DFT results

sinoite (Si<sub>2</sub>N<sub>2</sub>O), Cu at the Si position (CuSi), charge 0, spin 3/2, about C1 symmetry, nucleus: Cu with 1 O at 1.81 Å and 3 N at 1.87 to 1.89 Å, part of the defect and with the most spin by DD-PBE0 on HSE06 geometries (remark: not checked against measurements) => e²Qq/h for ⁶³Cu 56.7 MHz
reaction CuCl* + H* → Cu* + HCl* on Al-terminated θ-CuAl2(001) by RPBE//rev-vdW-DF2 (remark: a lower minimum lies just before the saddle) => activation energy relative to the separately adsorbed reactants 1.41 eV